Simulation summary

formula	symmetry	functional	result
pyrochlore Y2Hf2O7	Fd-3m	r²SCAN+SOC	spin-orbit split-off energy 0.19 eV; spin-splitting energy ΔE (VB) 0.00 meV; valence-band spin-splitting constant 0.00 eV Å; spin-orbit-induced spin splitting in the conduction band 0.00 meV; SOC-induced spin-splitting parameter α (conduction band) 0.00 eV Å
Ta3V(PO4)6	P1	r²SCAN+U	oxygen 2p occupation number per atom 5.0; centroid of the occupied O 2p PDOS (E_VBM = 0) -4.91 eV